{"compound": "Cd3STe2", "space_group": "P63mc", "method": "LDA", "remark": "doubtful: the gap is so narrow that the bands may be crossed or inverted", "calculated smallest direct gap [eV]": 0.058}
{"compound": "Li5GaO4", "space_group": "P2/m", "system": "at the lattice parameters of Li5InO4", "method": "HSE06", "calculated smallest direct gap [eV]": 4.784}
{"compound": "Sr4ZrPb3O12", "space_group": "P-1", "method": "HISS", "calculated smallest direct gap [eV]": 2.765}
{"compound": "GaTaO4", "space_group": "Cmmm", "system": "uniaxial strain ∥ [100]: +3%", "method": "QSGW", "calculated smallest direct gap [eV]": 4.545}
{"compound": "Rb2SeCl6", "space_group": "Fm-3m", "method": "HSE06", "calculated smallest direct gap [eV]": 3.614}
{"compound": "ScAgTe2", "space_group": "P3m1", "method": "TPSS", "calculated smallest direct gap [eV]": 1.024}
{"compound": "K2Li4PSb", "space_group": "Pmm2", "method": "GW (G₀W₀@r2SCAN)", "calculated smallest direct gap [eV]": 1.846}
{"compound": "NaO2Cl", "space_group": "C2/c", "system": "uniaxial strain ∥ [001]: +0.5%", "method": "DD-RSH-CAM", "calculated smallest direct gap [eV]": 7.276}
{"compound": "chalcopyrite CuGaTe2", "space_group": "I-42d", "method": "EV93", "calculated smallest direct gap [eV]": 0.693, "lab value": "band gap 1.23 eV (chalcopyrite)"}
{"compound": "Cd4MgSTe4", "space_group": "R3m", "method": "r2SCAN", "calculated smallest direct gap [eV]": 0.860}
{"compound": "beta-PtO2", "space_group": "Pnnm", "system": "-4.5% uniaxial strain along [001]", "method": "GLLB-SC", "calculated smallest direct gap [eV]": 1.508}
{"compound": "ScCoH6", "space_group": "R-3m", "method": "PBEsol", "calculated smallest direct gap [eV]": 0.842}
{"compound": "MgCd4S2Se3", "space_group": "R3m", "method": "HSE06", "calculated smallest direct gap [eV]": 1.726}
{"compound": "cubic ZnO2", "method": "SCAN+rVV10", "calculated smallest direct gap [eV]": 2.890}
{"compound": "InSb2O4Br", "space_group": "P4/mmm", "method": "HSE06", "calculated smallest direct gap [eV]": 2.558, "median energy of the optical transitions [eV]": 6.917}
{"compound": "Na3Sr3AsSb2", "space_group": "P-62m", "system": "at 6 GPa", "method": "DSH", "calculated smallest direct gap [eV]": 1.900}